* KLi2LuSb2 (space group P-3m1, No. 164), (11-20) face, thickness t = 4.6 Å: PBEsol ionization energy 3.6 eV
* MgZnSe2 (space group I-42d, No. 122), (110) face, thickness t = 4.1 Å: OFR2 (remark: doubtful: it includes the strain energy of another functional's geometry) E_surf 0.4 J/m2
* Ca6AuAg (space group I4/mmm, No. 139): r2SCAN a-axis length 5.267 Å, lattice parameter c 19.06 Å, ρ 3.425 g/cm³, average nearest-neighbor distance ⟨d_NN⟩ 3.299 Å, closest atom–atom distance 3.157 Å
* Sr2Au4ZnGe3 (space group P-4m2), neutral Ge interstitial, 30-atom cell, from the pure elements: r2SCAN ΔE_f 2.1 eV
* Ti8C5 (space group R-3m, No. 166), substitutional iridium on the titanium site (3-fold site), 1/16 substitution: HSE06 electronic density of states near the Fermi level (within about 0.4 eV) 0.373 states/eV per atom
* Rh3NiZn4 (space group P4/mmm, No. 123): PBEsol elastic stiffness constant C33 260.6 GPa, elastic stiffness constant C44 117.3 GPa, isotropic Poisson ratio (VRH) 0.316
* K2ThAu2Te4 (space group C2/m, No. 12), (010) face, thickness t = 9.1 Å: HSE06 ionization energy 4.7 eV
* ZnBi2F12, neutral missing fluorine atom (site 3 of 6) in a sheet, 30-atom supercell: BEEF-vdW (remark: doubtful) workfunction 8.6 eV